Q: What does r2SCAN meta-GGA give for CsKCr2Te4 in R-3m?
A: The total magnetic moment per atom is 0.00 Bohr magnetons per atom.

Q: What does r2SCAN+U give for orthorhombic Br$_{3}$MnTl in Pnma?
A: The total magnetic moment per atom is 0.00 Bohr magnetons per atom.

Q: What does r2SCAN+U give for monoclinic Br$_{4}$Cl$_{2}$TcV in C2?
A: The total magnetic moment per atom is 0.00 Bohr magnetons per atom.

Q: What does r2SCAN meta-GGA give for Th2Mn3Ge2C2 in I4/mmm?
A: The total magnetic moment per atom is 0.00 Bohr magnetons per atom.